Simulation summary

orthorhombic InGaAsP [Pmc2<sub>1</sub>], (010) surface, film thickness 7.2 Å
functional: PET-OMat-S (machine-learned potential)
surface energy γ: 0.48 J/m^2

rhombohedral Ni<sub>2</sub>HfTiO<sub>6</sub> [R3]
functional: CHGNet 0.3.0 (machine-learned potential)
Hill-averaged shear modulus G<sub>H</sub>: 53.33 GPa
polycrystalline Young's modulus (Hill): 141.8 GPa
excess enthalpy over a mechanical mixture of R-3 NiTiO<sub>3</sub> and R-3 NiHfO<sub>3</sub>: 1.255 meV per atom
Poisson's ratio (Hill): 0.329
longitudinal wave velocity of the polycrystalline aggregate: 5.602 km s⁻¹
transverse wave speed c<sub>T</sub> in a polycrystalline solid: 2.827 km s⁻¹

rhombohedral ordered AlP<sub>0.5</sub>As<sub>0.5</sub> [R3m], (11-20) surface, film thickness 15.8 Å
functional: HSEsol
E<sub>vac</sub> − E<sub>VBM</sub>: 5.98 eV

Pt2NiCuAl5 [P3m1]
functional: MACE-MPA-0 (machine-learned potential)
average volume per atom: 16.6 Å^3/atom

ε-GaTe [P-6m2], sheet, 2 layers
functional: PBE+D3(BJ)
remark: doubtful: differences from other cells or methods may come from unequal k-meshes, smearings or other settings
cleavage energy: 0.32 J/m^2

rhombohedral PdGa<sub>2</sub>Al<sub>2</sub>Ge [R3m], (11-20) surface, film thickness 6.4 Å
functional: PBEsol
theoretical E<sub>gap</sub>: 0.00 eV

orthorhombic RuIrGe<sub>2</sub> [Pmn2<sub>1</sub>], (010) surface, film thickness 17.6 Å
functional: PBEsol
work function Φ: 4.80 eV

Al2SeS, neutral S vacancy in a sheet, 36-atom cell
functional: PBEsol
vertical height h between the lowest and highest atoms: 5.085 Å
average outward displacement of the defect's nearest neighbors: -0.214 Å
maximum atomic displacement in the host lattice: 0.254 Å